{"compound": "monoclinic ZrO2", "space_group": "P2_1/c, no. 14", "system": "defect pair of a niobium-for-zirconium substitution and a fluorine-for-oxygen substitution (Nb_Zr–F_O), charge +1, spin 1/2, on the O site with 3 Zr at a mean 2.09 Å, about C1 symmetry, nucleus: Nb with 6 O at 1.99 to 2.22 Å and 1 F at 2.23 Å, part of the defect and with the most spin", "method": "HSE06", "remark": "transition-metal guests' couplings missed their lab check; much of the isotropic part may be the PAW potential's error; the PAW potential put a test molecule's isotropic part far off; the orbital term is left out, and may be large", "smallest-magnitude ⁹³Nb A-tensor eigenvalue [MHz]": -154, "⁹³Nb principal hyperfine coupling constant of intermediate magnitude [MHz]": -190, "⁹³Nb principal hyperfine coupling constant of largest magnitude [MHz]": -501, "A_iso,core(⁹³Nb) [MHz]": -50.7}
{"compound": "zinc-blende GaP", "space_group": "F-43m, no. 216", "system": "niobium-for-gallium substitution (Nb_Ga), charge +1, spin 1/2, about D2d symmetry, nucleus: Nb with 4 P at 2.42 Å, part of the defect and with the most spin", "method": "HSE06", "remark": "transition-metal guests' couplings missed their lab check; much of the isotropic part may be the PAW potential's error; the PAW potential put a test molecule's isotropic part far off; the orbital term is left out, and may be large", "smallest-magnitude ⁹³Nb A-tensor eigenvalue [MHz]": -12.5, "⁹³Nb principal hyperfine coupling constant of intermediate magnitude [MHz]": -12.5, "⁹³Nb principal hyperfine coupling constant of largest magnitude [MHz]": -226, "A_iso,core(⁹³Nb) [MHz]": -37.4}
{"compound": "baddeleyite-type HfO2", "system": "defect pair of a niobium-for-hafnium substitution and a fluorine-for-oxygen substitution (Nb_Hf–F_O), charge -1, spin 1/2, on the O site with 3 Hf at a mean 2.08 Å, about C1 symmetry, nucleus: Nb with 6 O at 2.10 to 2.28 Å and 1 F at 2.24 Å, part of the defect and with the most spin", "method": "HSE06", "remark": "transition-metal guests' couplings missed their lab check; this charge is never the stable one; much of the isotropic part may be the PAW potential's error; the PAW potential put a test molecule's isotropic part far off; the orbital term is left out, and may be large", "smallest-magnitude ⁹³Nb A-tensor eigenvalue [MHz]": -292, "⁹³Nb principal hyperfine coupling constant of intermediate magnitude [MHz]": -377, "⁹³Nb principal hyperfine coupling constant of largest magnitude [MHz]": -550, "A_iso,core(⁹³Nb) [MHz]": -57.0}